Computed values

Crystal & Space group & System & Method & Lowest optical phonon frequency at Γ (imaginary shown as negative) [cm^-1] \\
\hline
Mn2SrBa2O8 & R-3m, rhombohedral & under biaxial strain of -0.75% in the (0001) plane & r2SCAN meta-GGA & -55.57 \\
epsilon-SnCu3 & Pmmn, orthorhombic & under biaxial strain of +1.6% in the (001) plane & DFT (PBEsol) & 93.58 \\